First-principles data

According to GGA-PBEsol, the (110) face of TaMn<sub>2</sub>Ge [Fm-3m] (6.2-Å-thick slab) has a γ<sub>surf</sub> of 2.37 J m-2.

According to GGA-PBEsol, the (110) surface of Ca2MgWN4 [Pmn21] (9.5 Å film) has a γ<sub>surf</sub> of 0.82 J m-2.

According to EAM (force field), the (100) face of Co<sub>2</sub>Ni<sub>3</sub>Cu<sub>2</sub> [I4mm] (3.7-Å-thick slab) has a γ<sub>surf</sub> of 2.05 J m-2.

At the r²SCAN+SOC level, the (100) face of Pd<sub>2</sub>Au<sub>6</sub>Al [C2/m] (7.0-Å-thick slab) (remark: doubtful: it includes the strain energy of another functional's geometry) shows a γ<sub>surf</sub> of 0.99 J m-2.

According to HISS, the (100) surface of Fr2AgAuCl6 [I4/mmm] (14.5 Å film) (remark: doubtful: it includes the strain energy of another functional's geometry) has a γ<sub>surf</sub> of 0.10 J m-2.

At the HSE06 hybrid DFT level, the (110) face of Pt<sub>2</sub>Ni<sub>3</sub>Al<sub>5</sub> [P2/m] (10.9-Å-thick slab) (remark: doubtful: it includes the strain energy of another functional's geometry) shows a γ<sub>surf</sub> of 1.90 J m-2.

According to vdW-DF2, the (10-11) face of Sr<sub>4</sub>HgPb<sub>2</sub> [R-3m] (9.6-Å-thick slab) (remark: doubtful: it includes the strain energy of another functional's geometry) has a γ<sub>surf</sub> of 0.66 J m-2.

At the MS0 level, the (010) surface of InGa4AlSb6 [Cm] (6.5 Å film) (remark: doubtful: it includes the strain energy of another functional's geometry) shows a γ<sub>surf</sub> of 0.51 J m-2.